Calculated properties

Crystal & Space group & Case & Functional & Remark & Principal ¹⁷O hyperfine value (smallest in size) [MHz] & Principal ¹⁷O hyperfine value (middle in size) [MHz] & Principal ¹⁷O hyperfine value (largest in size) [MHz] & Core-polarization part of the isotropic ¹⁷O hyperfine coupling [MHz] \\
\hline
o-HfO$_2$ & #29 & defect pair of Si replacing Hf and a missing O atom, charge -1, spin 1/2, on the O site with 3 Hf at a mean 2.10 Å, about C1 symmetry, nucleus: O with 3 Hf at 2.05 to 2.11 Å, 3.01 Å from the atom with the most spin & HSE & the electron may be partly the host's own & -9.21 & -9.28 & -13.7 & 0.83 \\